Calculated properties

Calculations on CsScH₂P₂O₈ in P2₁/c with DFT (r2SCAN) yield an electron effective mass along a of 11 m0.
Calculations on Sc₈CSe₃S₄ in R-3m with DFT (r2SCAN) (remark: metallic, and in good metals electrons carry most of the heat) yield a K/μ of 1.53, a compressional wave velocity of 6.69 km s⁻¹, a sound velocity vT (shear mode) of 3.95 km s⁻¹, a mean sound velocity vm of 4.38 km s⁻¹, a Debye temperature θD of 496 K and a minimal lattice thermal conductivity (k_min) of 1.2 W/(m K).